First-principles data

O vacancy in the vicinity of the a-SiO$_2$/a-Al$_2$O$_3$ interface, at a depth of 3.1 Å in amorphous SiO$_2$ from interface 1, 2-fold coordinated by Si | HSE06 (remark: one site in one model; shallow levels aren't counted; includes a wider rearrangement of the stack) | q(E$_F$ = E$_{VBM}$), a-Al$_2$O$_3$ 2 e | most stable charge state when E$_F$ lies at the CBM of a-Al$_2$O$_3$ 0.00 e